DFT results

KCN (space group Pnma) by GW (G₀W₀@HSE06) => theoretical band gap 9.5 eV
Ti3C2Al (space group P63/mmc) by r2SCAN meta-GGA => resistivity from phonons at 300 K (in the basal plane) 12.34 μΩ cm, resistivity from phonons at 300 K (along c) 64.53 μΩ cm, electron-phonon coupling constant λ 0.198, electrons' mean free path at 300 K 12.25 nm [measured: resistivity 34.5 μΩ cm (ceramic), resistivity 99 μΩ cm (ceramic, along c)]
ordered Mg0.2Cd0.8S0.2Se0.8 (space group R3m), on the lattice of MgZn4SSe4 by r2SCAN+rVV10+SOC => theoretical smallest direct gap 1.549 eV
Zr4PdPt (space group P4/mmm) by EAM (force field) => elastic constant C44 60.62 GPa, Poisson's ratio (Hill average) 0.402, longitudinal speed of sound in a polycrystal 4.290 km/s, transverse speed of sound in a polycrystal 1.738 km/s, elastic Debye temperature 212.4 K